formula	space group	theory	remark	top optical phonon [cm-1]
tetragonal Ga1 Ge1 K1 O4	I-4	MACE-MPA-0 (machine-learned potential)	without LO-TO splitting	813
trigonal Pb2 Pt2 Zn1	P-3m1	PET-OMat-S (machine-learned potential)	without LO-TO splitting	190
hexagonal B5 Ga1 N4 P2	P-6m2	GFN1-xTB (tight binding)	without LO-TO splitting	1239
monoclinic ordered Sn0.5Ge0.1Si0.4	Cm	MACE-MPA-0 (machine-learned potential)	without LO-TO splitting	302